First-principles data

* SiO2 on Si(111), Si dangling bond (backed by three Si, a centre of the Pb family) near the interface, distance from interface 2 into the Si: 0.9 Å: HSE06 hybrid DFT (remark: one site in one model; this method failed its lab check) optical (vertical) transition level ε_opt(+1→0) above the valence band edge of Si 0.36 eV, lattice relaxation energy following the vertical +1 → 0 transition 0.26 eV, configuration-coordinate difference ΔQ between the +1 and 0 charge states 2.4 amu^½ Å